DFT results

| formula | symmetry | system | method | surface energy γ [J m⁻²] |
|---|---|---|---|---|
| Pd6PrSi4 | P-6m2 | (30-31)-oriented surface | r2SCAN | 1.33 |